Task: estimate the AM05 result for Au₈Fe₃ (C2/m, No. 12) (on the lattice of Fe3Pd8).
Answer: theoretical energy band gap 0.0 eV

Task: estimate the GFN1-xTB (tight binding) result for germanium carbide (P3m1, No. 156) (at 4 GPa).
Answer: theoretical energy band gap 3.3 eV

Task: estimate the HSE06+D3 result for FeN3O3Br (P63mc) (at 1 GPa).
Answer: theoretical energy band gap 2.4 eV

Q: What does r2SCAN+rVV10 give for Ba₂H₃N₃Sr₄ (C2/m, No. 12) (+1% biaxial strain in the (010) plane)?
A: The theoretical energy band gap is 2.0 eV.

Task: estimate the M06-SX result for BiInO₈Ta₂ (I-4, No. 82) (on the lattice of InBiV2O8).
Answer: theoretical energy band gap 3.5 eV

Q: What does GAM give for Mn₂Ta₄VW (P4/mmm, No. 123) (+1% biaxial strain in the (001) plane)?
A: The theoretical energy band gap is 0.0 eV.

Q: What does HSE03+SOC give for La2PdPtAu2Al4 (Amm2)?
A: The theoretical energy band gap is 0.0 eV.

Task: estimate the HSE result for C₂N₂Te₃ (Pnma, No. 62).
Answer: theoretical energy band gap 2.3 eV